First-principles data

GeH3Cl (Cmc21) was studied in r²SCAN, where its principal component of the electric field gradient at the chlorine nucleus equals 19.84 10²¹ V/m², its Cl quadrupolar asymmetry parameter ηQ equals 0.12, its NQR frequency ν(³⁵Cl) equals 19.64 MHz and its magnitude of the quadrupole coupling constant (QCC) of ³⁵Cl equals 39.19 MHz. In3TaSe2 (P-6m2) was studied in GGA-PBEsol, where its total magnetic moment per atom equals 0.00 Bohr magnetons per atom. ZrGeO4 (I41/a) was studied in r²SCAN, where its energy released on reaction with ice equals 0.00 eV per molecule. GaOI (Pca21) was studied in r²SCAN, where its conduction-band effective mass equals 0.31 m0. Within HSE06, ScSF (C2/m) is found to have a calculated min. direct gap of 2.88 eV. Measurements on Na3AlF6 (cryolite, monoclinic, P21/c) find a density of 2.9 g/cm³. Na3AlF6 (R3) was studied in r²SCAN, where its crystal density equals 2.93 g/cm^3, its energy relative to the most stable decomposition products equals 14 meV/atom and its cohesion energy equals 4.60 eV atom⁻¹. KFeSe2 (C2/m) was studied in r²SCAN, where its electron effective mass for density of states calculations equals 7.141 m0, its electron effective mass in the lightest direction equals 2.269 m0, its electron effective mass in the heaviest direction equals 16.055 m0, its splitting between the lowest and next conduction bands at the conduction band minimum equals 0.12 eV, its hole DOS mass equals 2.336 m0 and its mh* along the lightest direction equals 0.71 m0. CsBaSb (Pnma) (temperature: 300) was studied in Boltzmann equation in PET-OMAD, on a structure that the potential relaxed and DFT didn't, where its wave-like tunneling fraction of κL at 300 K from the Boltzmann transport equation with a machine learning potential equals 12 %, its proportion of heat-carrying phonon scattering due to 4-phonon interactions at 300 K (Peierls-Boltzmann equation, machine-learning force field) equals 18 % and its κ-weighted median phonon MFP (MLIP, BTE, 300 K) equals 8.8 nm. Rb3WO3F3 (R3) was studied in r²SCAN, where its E_f equals -2.74 eV atom⁻¹. Within r²SCAN, Mg2OF2 (P-3m1) is found to have a crystal density of 3.21 g/cm^3, an energy relative to the most stable decomposition products of 80 meV/atom and a cohesion energy of 5.01 eV atom⁻¹. CsCl-type YAu was studied in r²SCAN, where its E_f equals -0.92 eV atom⁻¹. Ba2AgO2Cl2 (I4/mmm) was studied in r²SCAN, where its cell volume per atom equals 21.4 Å^3/atom. PbV2O6 (C2/m) was studied in G0W0 from r2SCAN (with r2SCAN's spin-orbit coupling added), where its calculated Eg^dir (G0W0+SOC) equals 3.47 eV and its calculated ΔEg (direct minus fundamental, SOC-corrected G0W0) equals 0.26 eV. AcSb2O4I (Amm2) was studied in r2SCAN+rVV10, where its cell volume per atom equals 20.4 Å^3/atom. Within HSE06 with spin-orbit coupling, GaPBr (P-3m1) is found to have a calculated energy band gap of 1.42 eV. beta-SnSe was studied in HSE06 with spin-orbit coupling, where its difference between the direct and fundamental band gaps (HSE06+SOC) equals 0.11 eV and its Eg(HSE06) − Eg(HSE06+SOC) equals 0.03 eV. RbK7ZnSn (P3m1) (wavelength: 633, thickness: 10) was studied in r²SCAN, where its ΔR between polarizations at 633 nm equals 11 points. Within r²SCAN, SrC4O4 (C2/m) is found to have a crystal density of 2.58 g/cm^3 and a cohesion energy of 6.07 eV atom⁻¹. SrAcAlO4 (Cmcm) was studied in a symmetry test for piezoelectricity, where its maximum piezoelectric energy-harvesting FOM (e31,f)²/(ε_0ε_r) equals 0.0 GPa, its hydrostatic piezoelectric strain constant equals 0.0 pC/N, its max. piezoelectric shear coefficient d_shear equals 0.0 pC/N and its largest squared coupling factor of the thickness-shear mode equals 0.0 %. Within r²SCAN, HoRu2Si2 (I4/mmm) (remark: 4f moments left out) is found to have a total magnetic moment per atom of 0.00 Bohr magnetons per atom. Within r2SCAN+rVV10 with independent particles and HSE06's gap, Sn3O4 (P21/c) is found to have an ε∞ (IPA) of 5.46, a spread of the absorption onset energy E_onset between polarisations of 0.50 eV, a maximum theoretical power conversion efficiency (PCE) of a solar absorber layer 500 nm thick of 6.0 % and an α(589 nm) of 0.00 per μm. Within vdW-DF-cx, InGa3SeS3 (P3m1) is found to have an E_f of -0.58 eV atom⁻¹. Within r2SCAN, of the electrons alone, at long wavelengths, rhombohedral CsGeBr3 is found to have a Δn of 0.026 and an optical index n of 2.251. SrAl2S4 (I422) was studied in r²SCAN, where its cell volume per atom equals 23.6 Å^3/atom.